Calculated properties

formula & case & functional & remark & binding energy to the surface (negative if bound) [eV] \\
\hline
octafluorocyclobutane adsorbed on fluorinated α-Al2O3(0001), with 15.3 bridging F per nm² & non-dissociative adsorption, θ = 0.73 nm⁻² & rev-vdW-DF2//r²SCAN+rVV10 & not checked against measurements & -0.23 \\